First-principles data

Q: What does DFT-r2SCAN give for La2Zn2O2Te2Se (I-4m2)?
A: The volume is 24 Å³ per atom.

Task: estimate the DFT-HSE06 result for bismuth rhodium selenide (BiRhSe) (#198).
Answer: calculated band gap 0.7 eV

Q: What does the study of a defect in HSE06 (with r²SCAN's lattice and size correction) give for Hf on Y's site in Sr3Y2Mo3O6N6 (Ia-3)?
A: The Hf's donor level below the conduction-band bottom, by HSE06 is 0.53 eV and the defect's deepest level by HSE06, from the nearer band edge is 0.53 eV.

Task: estimate the DFT-r2SCAN result for CsTa2WTeSe3S2 (Amm2).
Answer: density 6.51 g/cm³, energy above competing phases 10 meV/atom, cohesive energy 5.04 eV/atom and states at Fermi level 0.36 per eV per atom

Q: What does r²SCAN+rVV10 give for Sc4SbAs3H (Pmm2) (no spin)?
A: The energy of formation is -1.1 eV per atom.

Q: What does r²SCAN+rVV10 give for NaSr2Nb3Ru8Sn5 (#123)?
A: The volume is 20 Å³ per atom.

Task: estimate the DFT-r2SCAN result for intermetallic Mn4Co5Ga (#123).
Answer: net moment 0.0 μB per atom

Q: What does r²SCAN+rVV10, with faces that a learned potential relaxed and DFT didn't give for intermetallic Ba5Bi3 (#193) (face: (0 0 1))?
A: The formation energy of a 5 nm particle, from slabs that a learned potential relaxed and DFT didn't is -0.971 eV per atom.

Q: What does DFT-r2SCAN give for the (112) surface of HfTi2Ni2 (C2/m) (no spin)?
A: The work function is 4.0 eV.

Task: estimate the r²SCAN+U result for CuO2 (copper peroxide) (#61).
Answer: shear modulus 56 GPa and Young's modulus 145 GPa

Task: estimate the r²SCAN+D4 result for SbAsO4 (#11).
Answer: density 4.88 g/cm³

Task: estimate the DFT-r2SCAN result for Ca4Ga2As2S3 (#166).
Answer: energy of formation -1.7 eV per atom